formula	space group	system	method	remark	energy of the overall reaction per atom removed [eV]
bulk HfF4	C2/c	etch reaction HfF4(s) + 3 Htfac(g) → HfF(tfac)3(g) + 3 HF(g) (tfac = trifluoroacetylacetonate)	rev-vdW-DF2//r2SCAN+rVV10	only r2SCAN+rVV10 has a lab check's verdict	1.85
NiF2(110)	-	reaction Ni* + 2 F* + NH3(g) → Ni vacancy + NiF2(NH3)(g) at a top Ni atom (originally bonded to 5 F), 1.20 nm² cell	r2SCAN+rVV10	not checked against measurements	4.33
crystalline Ni	Fm-3m	etch reaction Ni(s) + 2 HCOOH(g) → Ni(HCOO)2(g) + H2(g)	RPBE//r2SCAN+rVV10	only r2SCAN+rVV10 has a lab check's verdict; another spin state is close in energy	1.74
5-fold site on the GaF3(01-12) surface	-	reaction Ga* + 3 F* + 2 CH3CN(g) → Ga vacancy + GaF3(CH3CN)2(g) at a top Ga atom (originally bonded to 5 F), surface area of 2.01 nm² per cell	r2SCAN+rVV10	not checked against measurements	3.03
ScF3 (bulk)	Pm-3m	etch reaction ScF3(s) + 2 THF(g) → ScF3(THF)2(g)	r2SCAN+rVV10	-	1.21
α-AlF3(01-12) with one added AlF3 unit	-	reaction Al* + 3 F* + 3 Htfac(g) → Al(tfac)3(g) + 3 HF(g) (tfac = trifluoroacetylacetonate) at the added Al atom (originally bonded to 5 F), 1.92 nm² cell	rev-vdW-DF2//r2SCAN+rVV10	r2SCAN+rVV10 missed its lab check on which materials etch	1.83
fluorinated m-ZrO2(-111) with 18.0 F/nm²	-	reaction Zr* + 4 F* + 3 H(Me2amd)(g) → Zr vacancy + ZrF(Me2amd)3(g) + 3 HF(g) (Me2amd = N,N'-dimethylacetamidinate) at a top Zr atom (originally bonded to 6 F; already out on the surface, 6.4 Å from its lattice site), reconstructed surface, 1.33 nm² cell	r2SCAN+rVV10	this method missed its lab check on which materials etch; the surface has many rebuilt forms, and lower ones may exist; the surface is metastable, as it has a lower form	3.94
MnCl2(10-14) facet	-	reaction Mn* + 2 Cl* + CH3OH(g) → Mn vacancy + MnCl(OCH3)(g) + HCl(g) at a top Mn atom (originally bonded to 5 Cl), surface area of 1.58 nm² per cell	rev-vdW-DF2//r2SCAN+rVV10	r2SCAN+rVV10 missed its lab check on which materials etch	3.01
CuCl2(001) facet	-	reaction Cu* + 2 Cl* + 2 iPrOH(g) → Cu vacancy + Cu(OiPr)2(g) + 2 HCl(g) at a top Cu atom (originally bonded to 4 Cl), surface area of 1.67 nm² per cell	rev-vdW-DF2//r2SCAN+rVV10	r2SCAN+rVV10 missed its lab check on which materials etch; a lower magnetic state may exist; its electronic state is in doubt	3.94
FeCl2 (bulk)	C2/m	etch reaction FeCl2(s) + 2 CH4(g) → Fe(CH3)2(g) + 2 HCl(g)	rev-vdW-DF2//r2SCAN+rVV10	only r2SCAN+rVV10 has a lab check's verdict	5.96
BaF2(111) facet	-	reaction Ba* + 2 F* + 2 HCOOH(g) → Ba vacancy + Ba(HCOO)2(g) + 2 HF(g) at a top Ba atom (originally bonded to 7 F), surface area of 1.48 nm² per cell	HSE06-D3(BJ)//r2SCAN+rVV10	r2SCAN+rVV10 missed its lab check on which materials etch	5.43
SrF2 (bulk)	Fm-3m	etch reaction SrF2(s) + 2 pyridine(g) → SrF2(py)2(g) (py = pyridine)	rev-vdW-DF2//r2SCAN+rVV10	only r2SCAN+rVV10 has a lab check's verdict	2.47